Simulation summary

Formula  Space group  Case  Method  Result
orthorhombic HfO<sub>2</sub> (hafnia)  Pca2<sub>1</sub>, orthorhombic  ε<sub>biax</sub> = -1% in the (001) plane  PBE  maximum distance from Hf to its first-shell neighbors 2.232 Å; out-of-plane strain normal to (001) 0.599 %
monoclinic Ni<sub>3</sub>In<sub>2</sub>Bi<sub>2</sub>  C2/m, monoclinic  ε<sub>biax</sub> = -2.4% in the (010) plane  MACE-MPA-0 (machine-learned potential)  volume 19.3 Å³ per atom
rhombohedral Pb<sub>6</sub>PAs<sub>3</sub>  R-3m, rhombohedral  ε<sub>biax</sub> = +1.5% in the (0001) plane  PET-OMAD-S (machine-learned potential)  volume 32.7 Å³ per atom
MoO<sub>3</sub> (molybdenum(VI) oxide)  -  two-dimensional crystal, both in-plane lattice constants changed by +1.5%  PBE  directionally averaged hole effective mass (harmonic mean) 1.292 mₑ; total energy per atom referenced to zero strain 2.663 meV atom⁻¹; mean in-plane 2D stress (positive = tensile) 1.797 N/m